Crystal  Case  Method  Remark  Result
α-cristobalite SiO₂(101) with single silanols (one OH per surface Si) at 4.9 per nm²  reaction O-Ni(C5H5)* + N2H4 → O-Ni(NHNH2)* + CpH (co-reactant's ligand exchange; following O-H* + NiCp2 → O-Ni(C5H5)* + CpH; the grafted Ni is bonded to one O of the surface), 1.63 nm² slab cell  transition-state theory on rev-vdW-DF2//r²SCAN+rVV10  r2SCAN+rVV10 missed its lab check on barriers  log10 of the rate of crossing the barrier in s⁻¹ (from the gas at 1 Torr, per free site, 200 °C) -6.5; log10 of the rate of crossing the barrier in s⁻¹ (from the gas at 1 Torr, per free site, 300 °C) -5.3; log10 of the rate of crossing the barrier in s⁻¹ (from the gas at 1 Torr, per free site, 400 °C) -4.4; log10 of the rate constant of crossing the barrier in s⁻¹ (from the adsorbed state, 100 °C) -9.2; log10 of the rate constant of crossing the barrier in s⁻¹ (from the adsorbed state, 200 °C) -4.6; log10 of the rate constant of crossing the barrier in s⁻¹ (from the adsorbed state, 300 °C) -1.6
clean Ge(001)-2×1  reaction H2S(g) → SH* + H* (dissociative adsorption) at neighbouring atoms of two dimers in one row (bare Ge and bare Ge), 2.56 nm² cell  transition-state theory on RPBE//r²SCAN+rVV10  r2SCAN+rVV10 missed its lab check on barriers  log10 of the rate of crossing the barrier in s⁻¹ (from the gas at 1 Torr, per free site, 500 °C) 1.9; log10 of the rate constant of crossing the barrier in s⁻¹ (from the adsorbed state, 300 °C) 10.4; log10 of the rate constant of crossing the barrier in s⁻¹ (from the adsorbed state, 400 °C) 10.6